DFT results

Task: estimate the PET-MAD-S 1.6 (machine-learned potential) result for P substituting for C (next to 6 Hf) in Hf2Ta3C5 (C2/m) (1 in 15).
Answer: substitution energy E_sub 0.87 eV

Q: What does r2SCAN give for a neutral O monovacancy (V_O) (site 2 of 2) in ordered Ga₁.₅Al₀.₅O₃ (R3, no. 146) (40-atom simulation cell)?
A: The average outward displacement of the defect's nearest neighbors is -0.066 angstrom and the displacement d_max of the most displaced host atom is 0.468 angstrom.

Q: What does PET-MAD-S 1.6 (machine-learned potential) give for Sb₄AsPS₄ (Cm, no. 8)?
A: The formation enthalpy is -0.21 eV atom⁻¹.

Q: What does r²SCAN+rVV10 give for BiSbSTe₂ (R3m, no. 160)?
A: The formation enthalpy is -0.28 eV atom⁻¹.

Task: estimate the PBEsol result for a (112̄0) slab of CdZn₄S₄Se (R3m, no. 160) (5.8 Å slab).
Answer: γ_surf 0.48 J/m^2

Task: estimate the PBE result for a (101̄0) slab of silver monochloride (P6₃mc, no. 186) (10.9 Å slab).
Answer: calculated Eg 1.57 eV
Measurements on bulk AgCl (Fm-3m) find a band gap of 3.25 eV (indirect).

Q: What does PET-MAD-S 1.6+D3(BJ) (machine-learned potential) give for Pb substituting for Au in AuCuO (Cmme) (1 in 8)?
A: The substitution energy E_sub is -1.05 eV.

Task: estimate the SevenNet-l3i5 (machine-learned potential) result for HfNiSi₂ (Pmn2₁, no. 31).
Answer: volume per atom 14.4 Å^3/atom

Q: What does PBE give for an ultrathin sheet of WMoSe₃S (remark: doubtful)?
A: The conduction band minimum below the vacuum level is 3.64 eV.

Task: estimate the PBE0 result for a Br atom occupying a S lattice site (Br_S) (next to 3 Mg and 3 Sn) in Mg₂SnS₃ (P3̄m1, no. 164) (1 out of 27) (remark: doubtful).
Answer: calculated largest spacing between adjacent energy levels near the Fermi level 0.942 eV and total spin moment per cell 1 μB

Task: estimate the r2SCAN result for a neutral S monovacancy (V_S) in hexagonal lanthanum oxysulphide (30-atom simulation cell, with respect to the elemental phases) (remark: doubtful: it includes the strain energy of another functional's geometry).
Answer: E_f 5.34 eV

Q: What does PBE+D3(BJ) give for monoclinic InSe (C2/m)?
A: The average spacing between adjacent layers is 4.204 angstrom.

Q: What does r2SCAN give for a Te atom occupying a Se lattice site (Te_Se) in Cu₂AlGaSe₄ (I4̄, no. 82) (1 out of 16) (remark: doubtful: it includes the strain energy of another functional's geometry)?
A: The substitution energy E_sub is 0.73 eV.

Task: estimate the PBEsol result for the (110) surface of zinc-blende AlAs (F-43m) (12.0 Å film).
Answer: ionization potential (IP) 5.36 eV
In the lab, AlAs (F-43m) shows an ionisation energy of 6 eV.

Q: What does PBEsol give for a neutral Te monovacancy (V_Te) in a sheet of InGaSeTe (36-atom simulation cell)?
A: The distance between the outermost atomic planes is 5.508 angstrom, the average outward displacement of the defect's nearest neighbors is -0.379 angstrom and the displacement d_max of the most displaced host atom is 0.468 angstrom.

Task: estimate the r2SCAN result for a (110) slab of CoNiSi₄ (I4₁/amd, no. 141) (5.7 Å slab).
Answer: workfunction 4.95 eV

Task: estimate the PBE+D3(BJ) result for WSSe (Cm, no. 8) (remark: doubtful).
Answer: average electron effective mass 0.49 m_e

Task: estimate the r²SCAN+rVV10 result for an ultrathin sheet of NbWS₂Te₂ (Cm, no. 8) (1 layer thick) (remark: doubtful).
Answer: workfunction 4.94 eV

Task: estimate the PBEsol result for the (11-20) surface of 6R-CaSi2 (R-3m) (5.8 Å film).
Answer: ⟨dNN⟩ 2.546 angstrom, film thickness t from the outermost nuclear positions 4.278 angstrom and minimum interatomic distance 2.338 angstrom

Task: estimate the r2SCAN result for ordered Sn₀.₅Ge₀.₅ (P3m1, no. 156).
Answer: electronic density of states near the Fermi level (within about 0.2 eV) 0.118 states/eV per atom

Q: What does PBEsol give for a neutral Na monovacancy (V_Na) in Na₂MnCl₄ (Pbam, no. 55) (28-atom simulation cell, with respect to the elemental phases)?
A: The E_f is 2.99 eV.

Task: estimate the PBEsol result for a neutral N monovacancy (V_N) (site 5 of 5) in Al₂B₃N₅ (Cm, no. 8) (30-atom simulation cell).
Answer: total spin moment per cell 1 μB and largest on-site spin moment 0.122 μB

Q: What does PBE give for GeSiCSn (P3m1, no. 156)?
A: The formation enthalpy is 0.42 eV atom⁻¹.

Q: What does PBEsol give for neutral antisite Ga on the In sublattice (Ga_In) (site 1 of 2) in In₄AlGaP₄As₂ (P2, no. 3) (24-atom simulation cell)?
A: The average outward displacement of the defect's nearest neighbors is -0.130 angstrom and the displacement d_max of the most displaced host atom is 0.141 angstrom.

Q: What does PET-OMat-S (machine-learned potential) give for the (11-20) surface of PdAu (R-3m) (8.5 Å film)?
A: The γ_surf is 1.26 J/m^2.

Q: What does PBE give for a neutral Si interstitial in Zr2GeSiO8 (I-4) (24-atom cell)?
A: The displacement d_max of the most displaced host atom is 1.517 angstrom.

Task: estimate the HSE06@PBE result for a P atom occupying an As lattice site (P_As) (site 1 of 4) in ordered AlAs₀.₈Sb₀.₂ (Cm, no. 8) (1 out of 12).
Answer: calculated largest spacing between adjacent energy levels near the Fermi level 1.224 eV and calculated E_LUMO − E_HOMO 1.224 eV

Task: estimate the optB88-vdW result for a (010) slab of TiTa (Cmmm, no. 65) (13.7 Å slab).
Answer: electronic density of states near the Fermi level (within about 0.2 eV) 1.740 states/eV per atom

Q: What does HSE06 give for ordered Hf₀.₅Zr₀.₅S₂ (C2/m, no. 12)?
A: The calculated Eg is 1.50 eV.

Q: What does PBE+rVV10L give for the (100) surface of CaNiZnP2 (I-4m2) (5.8 Å film) (remark: doubtful: it includes the strain energy of another functional's geometry)?
A: The γ_surf is 0.99 J/m^2.

Task: estimate the PBE result for the (0001) surface of hexagonal diamond Si (P63/mmc) (15.8 Å film, hydrogen-capped).
Answer: conduction band minimum below the vacuum level 3.86 eV

Q: What does PBE give for a (010) slab of ordered PtGe₀.₅Si₀.₅ (Pmc2₁, no. 26) (6.1 Å slab)?
A: The γ_surf is 1.58 J/m^2.